Calculated properties

crystal, system, functional, remark, isotropic ³¹P hyperfine coupling constant [MHz], ³¹P anisotropic hyperfine coupling constant b (A∥ = a + 2b) [MHz]
zinc-blende InP, "(Si_In + V_In) complex, charge -1, spin 1/2, about C1 symmetry, nucleus: P with 3 In at 2.55 to 2.56 Å, with the most spin", r2SCAN on HSE06 geometries, the isotropic part lacks core polarization, 406, 221
zinc-blende GaP, "(Mg_Ga + V_P) complex, charge +1, spin 1/2, about C3v symmetry, nucleus: P with 3 Ga at 2.32 to 2.35 Å and 1 Mg at 2.46 Å, 4.65 Å from the atom with the most spin, mean of 3 alike", PBEsol on HSE06 geometries, this charge is never the stable one; the isotropic part lacks core polarization; in a test radical the isotropic part was over 25% off the all-electron value, 1.55, 4.30
4H-SiC, "(P_C + Ti_Si) complex, 4H polytype, charge 0, spin 1/2, on the quasi-cubic site of C and the quasi-cubic site of Si, about Cs symmetry, nucleus: P with 3 Si at 2.15 to 2.16 Å and 1 Ti at 2.36 Å, part of the defect, 2.36 Å from the atom with the most spin", DD-PBE0 on HSE06 geometries, not fully relaxed; the isotropic part lacks core polarization, -59.6, 0.65